Calculated properties

amorphous InGaZnO4, In atom (bonded to 5 O; to 4 O without the defect; 2.42 Å from the defect) at interstitial H (charge -1; as a hydroxyl; nearest metals In at 2.4 Å, Zn at 2.5 Å, Ga at 2.6 Å, Zn at 2.9 Å and In at 3.0 Å) / r2SCAN (remark: such values missed their lab check, which had only other elements; a learned potential made the glass; the structure isn't a minimum in HSE06; it may ionize in a larger cell; metals trap two of the electrons, and in HSE06 such forms are almost never as stable as charge +1) / ¹¹⁵In NQCC (C_Q) -314 MHz / EFG asymmetry parameter η 0.86